Calculated properties

Task: estimate the GGA-PBE result for ordered Ta0.5Nb0.5W6 (Cmmm).
Answer: volume 16 Å³/atom

Q: What does GGA-PBE give for a (110) film of In (about 13 Å thick)?
A: The density of states within about 0.2 eV of the Fermi level is 0.564 states/eV per atom.